Computed values

LDA on r2SCAN geometries run on hafnium nitride (space group Fm-3m), slip by 1/2[1-10] on the (110) plane, stretched by 3% perpendicular to the plane, with the work term for that constant stress included (remark: not checked against measurements) finished: unstable SFE with out-of-plane relaxation only = 1069 mJ/m²